Calculated properties

According to PBEsol ΔSCF on r2SCAN+rVV10 geometries, a surface W atom (bonded to 14 W; 3.4 Å below the surface's top heavy atom; one of 16 alike) of W(110), with half a layer of O in threefold hollows (2×1) (remark: its lab check passed, but had no case like this) has a W 4f7/2 core-electron binding energy (CEBE) from EF on a scale anchored to one measured line of 31.40 eV and a W 4f7/2 CLS relative to the substrate component of 0.01 eV.